DFT results

At the DFT (r2SCAN) level, orthorhombic bismuth chromite shows a net magnetization μ_0M due to spin canting of 9.9 mT.
At the r2SCAN+U level, iron(III) tantalate (space group I4_1md) shows a net magnetization μ_0M due to spin canting of 0 mT.
At the r2SCAN+U level, ZnMnO2 (space group I-42d) shows a net magnetization μ_0M due to spin canting of 0.8 mT.
According to DFT (r2SCAN), LaMoO3 (space group Pnma) has a net magnetization μ_0M due to spin canting of 9.9 mT.
According to r2SCAN+U, yttrium chromite (space group Pnma) has a net magnetization μ_0M due to spin canting of 17.3 mT.
According to DFT (r2SCAN), polar lithium osmate has a net magnetization μ_0M due to spin canting of 0 mT.
At the DFT (r2SCAN) level, perovskite CdTcO3 shows a net magnetization μ_0M due to spin canting of 10.8 mT.
At the r2SCAN+U level, FeOsO4 (space group Pnc2) shows a net magnetization μ_0M due to spin canting of 19.8 mT.
According to r2SCAN+U, orthorhombic lanthanum ferrite has a net magnetization μ_0M due to spin canting of 6.5 mT.